Computed values

formula & system & method & remark & mean energy of the Hf d level in the conduction band (above the valence band edge) [eV] & bottom of the Hf d level in the conduction band (above the valence band edge) [eV] & top of the Hf d level in the conduction band (above the valence band edge) [eV] & filling of the Hf d level in the conduction band [%] & share on Hf of the Hf d level in the conduction band [%] \\
\hline
Hf-substituted α-Ga$_{2}$O$_{3}$ (R-3c) ([Hf] = 2.6×10²¹ cm⁻³, 6.25% of Ga sites) & neutral dopants arranged periodically, fixed undoped r2SCAN cell, without spin-orbit interaction & LAK on r2SCAN geometries & not checked against measurements & 6.55 & 6.30 & 6.99 & 0.0 & 64 \\
MgZnO$_{2}$:Hf (Pmc2₁, No. 26) with Hf substituting for 3.12% of the Zn (6.6×10²⁰ cm⁻³) & ordered alloy, neutral dopants in a periodic supercell, undoped r2SCAN lattice parameters, without SOC & LAK on r2SCAN geometries & not checked against measurements & 6.13 & 5.71 & 6.66 & 0.0 & 42 \\
Hf-doped rutile GeO$_{2}$ (P42/mnm) with 2.08% of the Ge sites substituted (7.5×10²⁰ cm⁻³) & neutral dopants arranged periodically, fixed undoped r2SCAN cell, without spin-orbit interaction & DFT-r2SCAN & not checked against measurements & 4.82 & 4.76 & 5.00 & 0.0 & 42 \\